[r²SCAN linear response, mean field] monoclinic CrS: Néel temperature in the mean-field approximation (linear response) = 640 K
[r²SCAN linear response, mean field] AgF6Pd2Rb (Pmn21), transition: Néel: Néel temperature in the mean-field approximation (linear response) = 832 K
[r²SCAN linear response] NiPSe3 (C2/m): Néel temperature in the mean-field approximation (linear response) = 247 K
[r²SCAN linear response, mean field] CoF6K2Pd (P4/mmm): Néel temperature in the mean-field approximation (linear response) = 686 K
[PBE+U linear response, mean field] F6NiPdTl2 (P4/mmm), transition: Néel: Néel temperature in the mean-field approximation (linear response) = 717 K
[PBE+U linear response, mean field] CoCsO2 (I-42d), transition: Néel: Néel temperature in the mean-field approximation (linear response) = 1145 K
[PBE linear response, mean field] Co2Ga5V (P42/m), transition: Néel: Néel temperature in the mean-field approximation (linear response) = 348 K
[r²SCAN linear response, mean field] KFeZnP2 (Cccm): Néel temperature in the mean-field approximation (linear response) = 2127 K
[r²SCAN linear response] Rb2CuFeCl6 (Fm-3m), transition: Néel: Néel temperature in the mean-field approximation (linear response) = 90 K, paramagnetic Curie temperature θ_p from linear-response theory = -260 K, linear-response magnon bandwidth W = 25 meV, spin-wave velocity (linear response) = 18.3 km s⁻¹
[r²SCAN linear response, mean field] Mn2OSe (P-4m2), transition: Néel: Néel temperature in the mean-field approximation (linear response) = 837 K
[r²SCAN linear response, mean field] BaFeLaO4 (I4mm): Néel temperature in the mean-field approximation (linear response) = 772 K
[r²SCAN linear response, mean field] F3NaNi (Pm-3m): Néel temperature in the mean-field approximation (linear response) = 461 K
[r²SCAN linear response, mean field] BaCoNO (P31): Néel temperature in the mean-field approximation (linear response) = 2021 K
[r²SCAN linear response, mean field] Li4MnGaAs3 (Pmmn), transition: Néel: Néel temperature in the mean-field approximation (linear response) = 1122 K
[r²SCAN linear response, mean field] AcMoO3 (R-3c): Néel temperature in the mean-field approximation (linear response) = 941 K
[r²SCAN linear response, mean field] AgPdF3 (Pm-3m): Néel temperature in the mean-field approximation (linear response) = 1142 K
[r²SCAN linear response, mean field] CCuFKO3 (Pmc21): Néel temperature in the mean-field approximation (linear response) = 224 K
[r²SCAN linear response, mean field] CrLa2O8Tc (P-1), transition: Néel: Néel temperature in the mean-field approximation (linear response) = 137 K
[r²SCAN linear response] NiFe2O4 (P-1), transition: Néel: Néel temperature in the mean-field approximation (linear response) = 936 K
[r²SCAN linear response, mean field] CoCrO4 (I-4), transition: Néel: Néel temperature in the mean-field approximation (linear response) = 48 K
[r²SCAN linear response] FeO4Ta (I41md), transition: Néel: Néel temperature in the mean-field approximation (linear response) = 520 K, paramagnetic Curie temperature θ_p from linear-response theory = -675 K, linear-response magnon bandwidth W = 57 meV, spin-wave velocity (linear response) = 18.6 km s⁻¹ [experiment: FeO4Ta (P42/mnm): Curie-Weiss temperature = -456 K]
[r²SCAN linear response] CuI2O2Sr2 (I4/mmm): Néel temperature in the mean-field approximation (linear response) = 384 K
[r²SCAN linear response, mean field] HKMnO (Cc), transition: Néel: Néel temperature in the mean-field approximation (linear response) = 667 K
[r²SCAN linear response, mean field] K2ZnNiF6 (P4/mmm): Néel temperature in the mean-field approximation (linear response) = 155 K